We ran PBEsol on monoclinic La₄AlSbSe₂ (space group P2/m, No. 10) and found that its volume is 30 Å³/atom.

We ran mBEEF on the (010) surface plane of monoclinic Hg₃Se₂Te (space group Cc, No. 9) (film thickness 6.7 Å) and found that its ionization energy is 5.5 eV.

We ran PBEsol on Ni substituting for Pd (site 3 of 3) in HfPd3Te7Se (space group P3m1) (1 in 9) (remark: doubtful: it includes the strain energy of another functional's geometry) and found that its substitution energy is 0.3 eV.

When the (110) surface plane of cubic RuCoGaGe (space group F4̄3m, No. 216) (film thickness 6.2 Å) is calculated with PBEsol, the density of states within about 0.2 eV of the Fermi level is 0.806 states/eV per atom.

We ran r²SCAN+D3(BJ)-ATM on a neutral Zn antisite on the Ag site (Zn_Ag) (site 2 of 4) in tetragonal Ag₉Zn₂Al (space group P4/mmm, No. 123) (24-atom supercell, referenced to the pure elements) (remark: doubtful) and found that its formation energy is 0.1 eV.

When a neutral Zr antisite on the Mn site (Zr_Mn) in cubic HfZrMnFe (space group F4̄3m, No. 216) (32-atom supercell, referenced to the pure elements) is calculated with PBEsol, the formation energy is 1.7 eV.

We ran HSE12s+SOC on tetragonal Hf₄Bi₇Sb (space group I4̄2m, No. 121) and found that its energy of mixing from HfSb2 and HfBi2 in the P4/nmm structure is -3.590 meV/atom.

We ran r2SCAN on Ca at the Hf position (Ca_Hf) in CdI2-type hafnium ditelluride (substituted fraction x = 1/9) and found that its density of states within about 0.4 eV of the Fermi level is 0.259 states/eV per atom.

When hexagonal Sc₄InBiN₂ (space group P6̄m2, No. 187) is calculated with PET-MAD-S 1.6 (machine-learned potential), the elastic constant C44 is 68.73 GPa, the Poisson's ratio (Hill average) is 0.204, the longitudinal speed of sound in a polycrystal is 5.510 km/s, the transverse speed of sound in a polycrystal is 3.361 km/s and the elastic Debye temperature is 427.3 K.

When neutral Li at an interstitial site (Liᵢ) in palladinite (palladium(II) oxide) (O-rich environment, 32 atoms per supercell) is calculated with WC (remark: doubtful: it includes the strain energy of another functional's geometry), the formation energy is -0.7 eV.

We ran HSE06 on Mg at the Sc position (Mg_Sc) in tetragonal BaSc₂Pt₂ (space group I4/mmm, No. 139) (substituted fraction x = 1/10) (remark: doubtful: it includes the strain energy of another functional's geometry) and found that its substitution energy is 0.2 eV.

When Zn at the Pt position (Zn_Pt) in tetragonal RuPt (space group P4/nmm, No. 129) (substituted fraction x = 1/16) is calculated with PBEsol, the density of states within about 0.4 eV of the Fermi level is 0.901 states/eV per atom.

We ran WC on Au at the Pd position (Au_Pd) (next to 7 Mg, 6 Pd and 1 Sn) in monoclinic Mg₅Pd₆Sn (space group P2/m, No. 10) (substituted fraction x = 1/12) (remark: doubtful: it includes the strain energy of another functional's geometry) and found that its substitution energy is 0.3 eV.

When the neutral Al vacancy (V_Al) in tetragonal Hf₂PtAl₂ (space group P4/mbm, No. 127) (40-atom supercell) is calculated with r2SCAN, the density of states within about 0.4 eV of the Fermi level is 0.439 states/eV per atom.

We ran PBEsol+DMFT on Fe5Al6 (space group Immm) and found that its largest lasting moment of a d shell in the paramagnet is 1.601 μB, its largest instantaneous moment of a d shell is 2.115 μB and its mass enhancement of the quasiparticles is 2.561.

When HfTaGaC (space group P-3m1) is calculated with PBEsol, the density of states within about 0.2 eV of the Fermi level is 0.279 states/eV per atom, the shear modulus (Hill average) is 119.8 GPa, the Young's modulus (Hill average) is 293.0 GPa, the elastic constant C11 is 336.8 GPa, the elastic constant C12 is 91.48 GPa and the elastic constant C13 is 109.0 GPa.

When MgNb2C (space group Cm) is calculated with PET-OMAD-S (machine-learned potential), the volume is 16 Å³/atom.

We ran r2SCAN on the (001) surface plane of tetragonal RhPt₂ (space group I4₁/amd, No. 141) (film thickness 5.8 Å) and found that its mean distance to the nearest neighbour is 2.709 Å, its distance between the film's outermost nuclei is 3.769 Å and its shortest distance between two atoms is 2.708 Å.

We ran r2SCAN on the (100) surface of Pb4SnSe5 (space group C2/m) (6.2 Å film) and found that its surface energy is 0.4 J/m2.

When the neutral Cu vacancy (V_Cu) in rhombohedral BaCaCuAl (space group R3m, No. 160) (28-atom supercell, referenced to the pure elements) is calculated with PBEsol, the formation energy is 0.9 eV.

When the neutral Pd vacancy (V_Pd) in orthorhombic Pd₂Au₅Ag (space group Pbam, No. 55) (32-atom supercell, referenced to the pure elements) is calculated with r2SCAN, the formation energy is 0.9 eV.

When the (001) surface of LaPd4Sn6 (space group I-42m) (15.0 Å film) is calculated with HISS, the work function is 4.5 eV.

We ran r²SCAN+rVV10 on the (112̄0) surface plane of trigonal Pt₇Ni₂ (space group P3̄1m, No. 162) (film thickness 9.4 Å) and found that its net magnetic moment is 0.5 μB/atom.

We ran PBEsol on the (110) surface of ZrNb2Mo (space group P4/mmm) (9.1 Å film) and found that its surface energy is 2.2 J/m2.

When triclinic ordered In₀.₇₅Al₀.₁₂₅Ga₀.₁₂₅Se₀.₇₅S₀.₂₅ (space group P1, No. 1) is calculated with optB88-vdW, the hole mass (harmonic mean over directions) is 0.264 m_e.

We ran HSE06 on the (101̄0) surface plane of rhombohedral Sc₄PdNi₃ (space group R3̄m, No. 166) (film thickness 3.9 Å) and found that its density of states within about 0.2 eV of the Fermi level is 0.532 states/eV per atom.

When a 2D sheet of monoclinic VPtS₂Se₂ (space group C2/m, No. 12) (number of layers: 2) is calculated with r2SCAN, the work function is 5.7 eV.

When the (100) surface plane of orthorhombic Pb₂CdSeTe₂ (space group Imm2, No. 44) (film thickness 8.7 Å) is calculated with vdW-DF2, the ionization energy is 5.0 eV.

We ran LDA on the neutral As vacancy (V_As) (site 2 of 3) in tetragonal Ca₂Pd₃AuAs₄ (space group P4̄m2, No. 115) (40-atom supercell) and found that its density of states within about 0.4 eV of the Fermi level is 0.432 states/eV per atom.

We ran r2SCAN on Ru at the Rh position (Ru_Rh) in orthorhombic ScZnRhO₄ (space group Imma, No. 74) (substituted fraction x = 1/4) and found that its substitution energy is 0.2 eV.

When Ta2WGe3Si3 (space group C2) is calculated with PBEsol, the formation energy is -0.3 eV/atom.

We ran r²SCAN+rVV10 on the neutral Ni vacancy (V_Ni) (next to 4 Al, 4 Cu and 4 Ni) in orthorhombic Ni₃CuAl₂ (space group Cmmm, No. 65) (36-atom supercell) and found that its density of states within about 0.4 eV of the Fermi level is 0.454 states/eV per atom.